## interstitial H in amorphous In2O3 (in cells of 150 atoms), mean over sites
DD-PBE0 results
remark: a learned potential made the glass; leaves out levels buried in the valence band, so may be too shallow
occupied H single-particle level referenced to the conduction band edge, charge -1: -2.00 eV